Calculated properties

LDA predicts that Al2 N4 Sn1 Zn1 [No. 6] ((001) biaxial strain, ε = +1%) has a strain-induced change in total energy of 2.556 meV per atom and a mean in-plane stress (negative in compression) of 3.471 GPa.
GFN1-xTB (tight binding) gives Ge1 Si1 [No. 115] (+1.5% biaxial strain parallel to (100), zero out-of-plane strain) a strain-induced change in total energy of 5.592 meV per atom and a mean in-plane stress (negative in compression) of 2.480 GPa.